{"formula": "HCOOH* → HCOO* + H* on Mo(110) precovered with 10.7 F/nm²", "case": "supercell area of 1.12 nm²", "xc": "RPBE//rev-vdW-DF2", "remark": "the layer has a lower arrangement that the search missed; the barrier may be too high, as the path starts above the reactants' lowest state", "ETS(covered) − ETS(clean), both relative to the gas phase [eV]": 0.40}
{"formula": "the reaction H2* → 2 H* on Ru(0001) precovered with 1.3 dmpd per nm²", "case": "1.59 nm² cell, dmpd: 2,4-dimethylpentadienyl", "xc": "RPBE//rev-vdW-DF2", "remark": "the clean surface's cell may differ in width", "ETS(covered) − ETS(clean), both relative to the gas phase [eV]": 0.09}
{"formula": "scission of surface-bound RhH(PF3)4 into surface-bound RhH(PF3)3 and PF3 on Rh(111) predosed with P to 5.1 atoms/nm²", "case": "supercell area of 1.57 nm²", "xc": "r²SCAN+rVV10//rev-vdW-DF2", "remark": "the same calculation in rev-vdW-DF2 missed its lab check on clean surfaces' barriers; the slab's lower magnetic state isn't used; it binds differently on the clean surface; the clean surface's cell may differ in width; the clean surface's value is doubtful", "ETS(covered) − ETS(clean), both relative to the gas phase [eV]": 2.56}